DFT results

formula & symmetry & case & method & remark & midgap formation energy [eV] \\
\hline
orthorhombic ZnMgSe₂ & Pna2₁ & Zn_Mg, under the most favorable growth conditions for the defect & r2SCAN+rVV10 with HSE06 band edges & - & 0.02 \\
geikielite (MgTiO3) & R-3 & O vacancy, in the growth that favours it most & r2SCAN with HSE06 band edges & further charges may be stable & -0.68 \\
Ti2Ni2AlBi & I-42d & N on Bi's site, in the growth that favours it most & r2SCAN with HSE06 band edges & - & 6.38 \\
rhombohedral yttrium carbodiimide (Y₂(CN₂)₃) & R3̄c & La_Y, equilibrated with the crystal's decomposition phases & r2SCAN with HSE06 band edges & - & 0.40 \\
h-boron nitride & - & Ru_B, under the most favorable growth conditions for the defect & r2SCAN+rVV10 with HSE06 band edges & - & 5.96 \\
YVO4 & Cmcm & F on O's site, site 8f at 0 0.26 0.06, in the growth that favours it most & r2SCAN with HSE06 band edges & further charges may be stable & 0.18 \\
cubic BeCd₃S₄ & P4̄3m & Hᵢ, under the most favorable growth conditions for the defect & r2SCAN with HSE06 band edges & - & 1.31 \\
K2AuP & Cmcm & interstitial K, in the growth that favours it most & r2SCAN+rVV10 with HSE06 band edges & - & 1.57 \\